Calculated properties

AM05 run on CsKAuBi [Ama2] finished: mixing energy relative to Cs₂AuBi and K₂AuBi in the Cmcm structure = 12.63 meV/atom